crystal, space group, system, method, remark, result
ZrO2, Pca21, interstitial Mn, DD-RSH-CAM, a lower state may be missing; less sure for a partly filled d or f shell; a charge may not be stable; the carriers may be the host's own; this method missed its lab check, E(-2/-3) - E_VBM 5.94 eV; E_CBM - E(-2/-3) 0.53 eV
Fe interstitial inside the layer of free-standing monolayer 2H-MoTe2, -, -, HSE06, the defect holds the carrier little better than the perfect sheet does; such values missed their lab check, E(-1/-2) - E_VBM 1.88 eV; E_CBM - E(-1/-2) -0.31 eV; (-1/-2) charge transition level relative to the vacuum level -3.33 eV
sinoite (Si2ON2), -, boron replacing oxygen, G₀W₀@r2SCAN + r2SCAN relaxation energies, the host's gap may be too narrow; not converged with the cell's size; not checked against measurements, E(+1/0) - E_VBM 2.97 eV
ceria (CeO2), "Fm-3m, No. 225", magnesium replacing cerium, DD-RSH-CAM, r2SCAN misplaces the host's 4f levels, E(+1/0) - E_VBM 1.89 eV; E_CBM - E(+1/0) 3.25 eV; E(0/-2) - E_VBM 2.16 eV; E_CBM - E(0/-2) 2.98 eV
free-standing single layer of 1T-PtSe2 with one adsorbed aluminum atom, -, -, r2SCAN+rVV10+SOC, the same atoms are lower as another defect; such values missed their lab check, E(+2/+1) - E_VBM -0.79 eV; E_CBM - E(+2/+1) 2.18 eV; (+2/+1) charge transition level relative to the vacuum level -6.54 eV
c-BN, -, aluminum in an interstitial position, HSE06, a lower state may be missing; the guest may have taken a host atom's site; the host's gap may be too narrow; this method missed its lab check, E(+3/+1) - E_VBM 1.97 eV; E_CBM - E(+3/+1) 3.82 eV; E(+1/0) - E_VBM 3.56 eV; E_CBM - E(+1/0) 2.23 eV
interstitial titanium within the layer of free-standing single-layer 1T-HfS2, -, -, rev-vdW-DF2, the same atoms are lower as another defect; such values missed their lab check, E(+2/+1) - E_VBM 0.62 eV; E_CBM - E(+2/+1) 0.60 eV; (+2/+1) charge transition level relative to the vacuum level -5.90 eV
Al7InN8, "Cm, No. 8", "tantalum in an interstitial position, atomically ordered alloy", r2SCAN with HSE06 band edges, "a lower state may be missing; spin-orbit coupling matters here, and is left out; less sure for a partly filled d or f shell; a charge may not be stable; the host's gap may be too narrow", E(+2/+1) - E_VBM 3.50 eV; E_CBM - E(+2/+1) 1.03 eV; E(+1/0) - E_VBM 3.60 eV; E_CBM - E(+1/0) 0.93 eV